- Au4SnSb (space group C2/m, monoclinic): HSE06 (remark: without LO-TO splitting) highest zone-center phonon frequency 112 cm⁻¹
- Ta6AlSi (space group Pm-3, cubic): PBEsol (remark: without LO-TO splitting) highest zone-center phonon frequency 307 cm⁻¹
- Zr2S3Te (space group P3m1, trigonal): rVV10 (remark: without LO-TO splitting) highest zone-center phonon frequency 313 cm⁻¹
- GeTaSi2C3Sn (space group Cm, monoclinic): r²SCAN (remark: without LO-TO splitting) highest zone-center phonon frequency 770 cm⁻¹
- La2YO3 (space group P-3m1, trigonal), +2.4% biaxial strain in (0001), no Poisson relaxation: r²SCAN (remark: without LO-TO splitting) highest zone-center phonon frequency 356 cm⁻¹
- Sr2OI2 (space group Ibam, orthorhombic), +2% (100) biaxial strain: PBEsol (remark: without LO-TO splitting) highest zone-center phonon frequency 437 cm⁻¹
- Cs3KLi2P2 (space group Pm, monoclinic), strained +1.12% in shear between [001] and [010]: PBEsol (remark: without LO-TO splitting) highest zone-center phonon frequency 506 cm⁻¹
- NaCdBi (space group F-43m): MACE-MPA-0 (machine-learned potential) (remark: without LO-TO splitting) highest zone-center phonon frequency 145 cm⁻¹